First-principles data

TiN(100) (clean surface), reaction [C4H7O]* + MoO2Cl2 → Cl* + [C4H7O]MoO2Cl* at a full inhibitor layer of butanal (bound by butanal → C4H7O* + ½ H2; 5.6 per nm²), lateral cell area 1.78 nm², under 10 Pa of gas
functional: transition-state theory on optB88-vdW//r2SCAN+rVV10
remark: not checked against measurements; from a constrained structure, not a true saddle; its electronic state is in doubt; the top may be a constrained point on the way into the layer; with estimated vibrations
Arrhenius activation energy for reaction from the adsorbed state (400 °C): 1.20 eV
log10 of the rate constant from the adsorbed state in s⁻¹ at 400 °C: 3.0
log10 of the one-way (forward) rate per site in s⁻¹ at 400 °C, with no reverse reaction: -4.7

isolated slab with 6 metal-atom layers built from bulk P42/nmc ZrO₂ in the (001) orientation, indexed with a = 3.6 Å, b = 3.6 Å, c = 5.2 Å, 1 × (O → 2 Cl) per 26 Å² surface cell on each side
functional: r2SCAN on r2SCAN+rVV10 geometries
remark: not checked against measurements; it may have no barrier to the lower form; only metastable
surface energy γ (mean of both faces, relative to the crystal and free HCl and H2O at 0 K): 1.25 J m-2
relative energy (references: monoclinic P21/c bulk, free HCl and free H₂O, 0 K): 416.9 meV per cation
substitution energy per O replaced with 2 Cl, relative to the clean slab, with HCl as reactant and H₂O as by-product (negative if exothermic): -0.210 eV
magnitude of the vacuum-level step across the film: 0.00 eV